DFT results

ωB97M-V//ωB97X-D3(BJ) gives gaseous MoMe (name: methylmolybdenum) a change in the cation's energy on relaxing from the neutral's geometry of -0.03 eV and a change in the anion's energy on relaxing from the neutral's geometry of 0.00 eV.

r2SCAN ΔSCF on r2SCAN+rVV10 geometries predicts that an N atom (bonded to 3 F, and to Ti of the surface) of intact adsorbed NF3 on bare, unpassivated (001) surface of the C54 polymorph of TiSi2 (surface coverage 0.64 nm⁻²) (remark: not checked against measurements; the thin slab distorts; the surface is metastable, as it has a lower form; at best metastable, as a reacted form is lower) has a core-level N 1s binding-energy shift (relative to N bonded to 3 F in gaseous NF3, after adding the adsorbate-free surface's work function) of -5.22 eV, an initial-state part of the N 1s shift (relative to N bonded to 3 F in gaseous NF3, after adding the adsorbate-free surface's work function) of 0.75 eV and a final-state (screening) part of the N 1s shift (relative to N bonded to 3 F in gaseous NF3, after adding the adsorbate-free surface's work function) of -5.97 eV.

r2SCAN on r2SCAN+rVV10 geometries gives a Se atom (bonded to 2 H, and to Ru of the surface) of intact adsorbed H2Se on (2×2)-O/Ru(0001) (0.25 ML, hcp hollow) (surface coverage 0.99 nm⁻²) (remark: at best metastable, as a reacted form is lower) a Bader charge of Se (ground state) of 0.25 e, a Bader charge of Se (with the core hole, counting its charge) of 0.16 e and an adsorbate's gain of Bader electrons with the core hole (which overstates the charge transfer) of 0.66.

PBEsol + dilute-defect thermodynamics predicts that AuAl (P21/m) (0.2 at.% excess Al, cell with β = 92°) (remark: the same calculation in r2SCAN missed its lab check on diffusion in compounds; a lower path may exist) has an effective activation energy at 300 °C of diffusion by the Au vacancy, formation plus migration (along b) of 1.26 eV, an effective activation energy at 300 °C of diffusion by the Al antisite-vacancy pair, formation plus migration (along b) of 1.01 eV, an effective activation energy at 300 °C of diffusion by the Au antisite-vacancy pair, formation plus migration (along b) of 3.96 eV, an effective activation energy at 300 °C of diffusion by the divacancy, formation plus migration (along b) of 1.97 eV and an effective activation energy at 300 °C of diffusion by the Al interstitial, formation plus migration (along b) of 1.61 eV.

DD-PBE0 on HSE06 geometries gives the V_C-V_C associate in cubic diamond (carbon) (charge 0, spin 1, about C2 symmetry, nucleus: C with 4 C at 1.54 to 1.55 Å, 2.43 Å from the atom with the most spin, mean of 2 alike) (remark: the ground state is unsure; may be spin-contaminated) an isotropic ¹³C hyperfine coupling a of 13.9 MHz, an axial ¹³C hyperfine coupling b (A∥ = a + 2b) of 2.02 MHz and a net spin on the atom (in its Voronoi cell) of 0.031 electrons.

HSE06 ΔSCF on r2SCAN+rVV10 geometries gives an F atom (bonded to Si of the surface) of reacted XeF2 (split into Xe (with no bond to the surface), F (on Si) and CH3F (with CH3 from the slab, with no bond to the surface)) on α-cristobalite SiO2(101) slab terminated by 2.4 Me3SiO and 2.4 OH groups per nm² of surface (surface coverage 0.61 nm⁻²) (remark: its lab check passed, but had no case like this; one of several forms of this termination; other products may be lower) a core-level F 1s binding energy (from the vacuum level of the adsorbate-free surface, calibrated to one measured line) of 691.16 eV.

optB88-vdW//r2SCAN+rVV10 gives Mo(CO)6 adsorbed on (2×1)-reconstructed Si0.5Ge0.5(100) with each dimer atom capped by one H (slab cell with a surface area of 1.22 nm²) (remark: not checked against measurements; one random arrangement of the alloy) a molecular adsorption energy (negative if bound) of -0.54 eV.

HSE06 on r2SCAN+rVV10 geometries predicts that layered hexagonal GaN alloyed with B (8.33% of the cation sublattice), flat layers imposed (lattice-matched in plane to wurtzite (0001), biaxially strained by +3%, one SQS supercell (Ga44B4N48)) (remark: not checked against measurements) has an energy relative to the wurtzite film of 386.3 meV per formula unit.

HSE06 ΔSCF on r2SCAN+rVV10 geometries gives an O atom (bonded to C, and to Al of the surface) of intact adsorbed HCOOH on Al2O3(0001) (α phase, clean surface) (surface coverage 0.73 nm⁻²) (remark: not checked against measurements; at best metastable, as a reacted form is lower; less sure, as electrons probably drifted into a level that the hole pulls down) a core-level O 1s binding-energy shift (relative to O bonded to C in gaseous HCOOH) of 0.78 eV.

scalar-relativistic ωB97M-V predicts that an isolated pair of neutral Mo and Te atoms (lowest electronic state found, spin-unrestricted) (remark: unlike r2SCAN's) has a net number of unpaired spins (1.5 Å apart) of 2, a net number of unpaired spins (1.6 Å apart) of 2, a net number of unpaired spins (1.8 Å apart) of 2 and a net number of unpaired spins (2 Å apart) of 2.

DFT-r2SCAN predicts that the Pt_Si-H_i associate in c-silicon (charge +1, Cs symmetry, local vibrational mode: the highest of 2, mainly a stretch of Pt-H) (remark: the structure may be metastable in r2SCAN; may depend on the cell's size and k-points) has a harmonic wavenumber of 1769 cm-1 and a harmonic wavenumber (D in place of the defect's H) of 1255 cm-1.

DFT-r2SCAN gives the polar o-phase of ZrO2 (Pca2₁) (fully relaxed cell) (remark: not checked against measurements) a mean optical permittivity of 5.04.

ωB97M-V/SMD//B3LYP-D4 predicts that the first transition state in the aqueous cleavage of the Si-Si bond of Si(OH)3-SiH3 (a cluster model of silicon) by OH⁻ (6 further explicit waters, etchant at 1 mol/L, associative path; at this point: Si-O forms and H transfer) has a Si-Si Wiberg bond order (bond to the leaving group) of 0.90, an intrinsic atomic orbital charge on the central Si of 1.50 e, an intrinsic atomic orbital charge on the leaving Si of 0.30 e and a Si-O Wiberg bond order (forming bond) of 0.20.

ωB97M-V//ωB97X-D3(BJ) predicts that the gas-phase dissociation SiF2(OtBu) → SiF2 + OtBu (remark: not checked against measurements) has a bond dissociation energy at 0 K of 2.74 eV.

DFT-r2SCAN gives the 11 O atoms (those within 4 Å of the defect) at an O vacancy holding one H (charge -1; as H on metal; the missing O was bonded to 1 Ga and 2 Zn; nearest metals Zn at 1.8 Å, Zn at 2.5 Å, Ga at 2.7 Å, Zn at 3.4 Å and Ga at 3.8 Å) in low-density non-crystalline InGaZnO4 (mass density 5.53 g/cm³) (remark: not checked against measurements; a learned potential made the glass; metals trap two of the electrons, and in HSE06 such forms are almost never as stable as charge +1; without the cell's charged background, about 0.2 eV higher per unit of positive charge) a mean initial-state O 1s binding-energy shift (relative to the same atoms without the defect) of -0.06 eV.

LAK on r2SCAN geometries gives an O atom (bonded to 2 Ga and 1 Zn; 2.83 Å from the defect) at interstitial H (charge -1; as H on metal; nearest metals In at 1.8 Å, Zn at 2.2 Å, Zn at 2.9 Å, Zn at 2.9 Å and Ga at 3.1 Å) in amorphous In-Ga-Zn oxide (In:Ga:Zn = 1:3:2) (remark: such values missed their lab check; a learned potential made the glass; usually not the lowest form at this charge; includes a lasting rearrangement of the glass) a quadrupole coupling C_Q of ¹⁷O of 5.00 MHz.